DFT results

According to r2SCAN on HSE06 geometries, a silicon self-interstitial in 3C-silicon carbide (3C polytype, charge +1, spin 1/2, about Cs symmetry, nucleus: Si with 4 C at 1.80 to 1.93 Å and 1 Si at 2.32 Å, 2.32 Å from the atom with the most spin) (remark: this charge is never the stable one; the state is in doubt) has a N↑ − N↓ in the atom's Voronoi cell of 0.022 electrons.
At the r2SCAN on HSE06 geometries level, Mg on Si's site in diamond cubic Si (Fd-3m) (charge +1, spin 3/2, about Td symmetry, nucleus: Si with 4 Si at 2.33 to 2.36 Å, 3.9 Å from the atom with the most spin, mean of 12 alike) (remark: a mean over unlike nuclei or directions) shows a N↑ − N↓ in the atom's Voronoi cell of 0.029 electrons.
At the PBEsol on HSE06 geometries level, Si on N's site next to interstitial H in β-Si3N4 (P63/m) (charge -1, spin 1/2, on the N site with 3 Si at a mean 1.74 Å, about C1 symmetry, nucleus: Si with 1 H at 1.57 Å and 3 Si at 2.14 to 2.22 Å, part of the defect and with the most spin) (remark: this charge is never the stable one) shows a N↑ − N↓ in the atom's Voronoi cell of 0.226 electrons.
At the DD-PBE0 on HSE06 geometries level, a zirconium substitutional on hafnium in m-hafnium oxide (charge -1, spin 1/2, about C1 symmetry, nucleus: Hf with 7 O at 2.05 to 2.25 Å, 5.77 Å from the atom with the most spin) shows a N↑ − N↓ in the atom's Voronoi cell of 0.005 electrons.
At the r2SCAN on HSE06 geometries level, the complex formed by a nitrogen substitutional on oxygen and a nitrogen substitutional on oxygen in alpha-quartz silica (P3221) (charge +1, spin 1/2, about C1 symmetry, nucleus: Si with 3 O at 1.59 to 1.62 Å and 1 N at 1.87 Å, 1.87 Å from the atom with the most spin) shows a N↑ − N↓ in the atom's Voronoi cell of 0.006 electrons.